Computed values

ZnHgMg$_{2}$SeTe$_{3}$ in #6; vdW-DF-C09 (remark: doubtful: it includes the strain energy of another functional's geometry); energy relative to the ordered Pmm2 structure: -20.43 meV atom⁻¹
zinc mercury selenide (Zn$_{3}$HgSe$_{4}$) in #25, Pm configuration; Stillinger-Weber (force field); energy relative to the ordered Pmm2 structure: 0.000 meV atom⁻¹
HgCdSSe in #17; Stillinger-Weber (force field); energy relative to the ordered Pmm2 structure: 0.067 meV atom⁻¹
yttrium scandium gallium nitride (Y$_{2}$ScGaN$_{4}$) in #47; MACE-MPA-0 (machine-learned potential); energy relative to the ordered Pmm2 structure: 54.84 meV atom⁻¹